Calculated properties

compound, case, functional, remark, "E(+2/+1) − E_V, with E_V of amorphous In2O3 [eV]", "E(+1/0) − E_V, with E_V of amorphous In2O3 [eV]"
S-decorated O vacancy near the interface of amorphous HfO2 on amorphous In2O3, "z = 0.0 Å into amorphous HfO2, with z = 0 at interface 1", TASK, one site in one model; a metastable level in HSE06; the glass itself may hold the carrier; the same calculation in HSE06 missed its lab check, 1.46, 0.68